## Ti3Ni4Ge4 [Immm, orthorhombic], +0.5% biaxial strain in the (001) plane
r2SCAN results
atomic volume: 13.8 Å³/atom

## Mn2Fe3Pd3 [R-3m, rhombohedral]
r2SCAN results
remark: not the ground state
atomic volume: 14.0 Å³/atom